Calculated properties

gaseous ZrCp(NMe2)3, name: (cyclopentadienyl)tris(dimethylamido)zirconium | binary-encounter-Bethe (BEB) theory on Hartree-Fock orbitals with an ωB97M-V threshold (remark: not checked against measurements; Hartree-Fock's electronic state may differ from DFT's) | total electron-impact ionization cross section Q_ion(50 eV): 36.0 Å² | total electron-impact ionization cross section Q_ion(70 eV): 38.3 Å² | total electron-impact ionization cross section Q_ion(100 eV): 37.4 Å² | total electron-impact ionization cross section Q_ion(200 eV): 29.8 Å² | total electron-impact ionization cross section Q_ion(500 eV): 17.5 Å² | total electron-impact ionization cross section Q_ion(1000 eV): 10.6 Å²
gaseous AlH(OiPr), name: hydrido(isopropoxo)aluminium | binary-encounter-Bethe (BEB) theory on Hartree-Fock orbitals with an ωB97M-V threshold (remark: not checked against measurements) | total electron-impact ionization cross section Q_ion(50 eV): 12.2 Å² | total electron-impact ionization cross section Q_ion(70 eV): 12.8 Å² | total electron-impact ionization cross section Q_ion(100 eV): 12.4 Å² | total electron-impact ionization cross section Q_ion(200 eV): 9.79 Å² | total electron-impact ionization cross section Q_ion(500 eV): 5.71 Å² | total electron-impact ionization cross section Q_ion(1000 eV): 3.46 Å²
gaseous AlH(tBu), name: (tert-butyl)hydridoaluminium | binary-encounter-Bethe (BEB) theory on Hartree-Fock orbitals with an ωB97M-V threshold (remark: not checked against measurements) | total electron-impact ionization cross section Q_ion(50 eV): 14.4 Å² | total electron-impact ionization cross section Q_ion(70 eV): 14.8 Å² | total electron-impact ionization cross section Q_ion(100 eV): 14.1 Å² | total electron-impact ionization cross section Q_ion(200 eV): 10.8 Å² | total electron-impact ionization cross section Q_ion(500 eV): 6.15 Å² | total electron-impact ionization cross section Q_ion(1000 eV): 3.68 Å²
gaseous SiMe2(OiPr), name: isopropoxodimethylsilicon | binary-encounter-Bethe (BEB) theory on Hartree-Fock orbitals with an ωB97M-V threshold (remark: not checked against measurements) | total electron-impact ionization cross section Q_ion(50 eV): 17.1 Å² | total electron-impact ionization cross section Q_ion(70 eV): 18.2 Å² | total electron-impact ionization cross section Q_ion(100 eV): 17.8 Å² | total electron-impact ionization cross section Q_ion(200 eV): 14.1 Å² | total electron-impact ionization cross section Q_ion(500 eV): 8.26 Å² | total electron-impact ionization cross section Q_ion(1000 eV): 5.00 Å²